Calculated properties

Hg2Zn3TeS2Se2 (Pm) was studied in r2SCAN meta-GGA (remark: doubtful: it includes the strain energy of another functional's geometry), where its energy of mixing from Hg2Zn3S3Se2 and Hg2Zn3Te3Se2 in the R3m structure equals 14.50 meV/atom.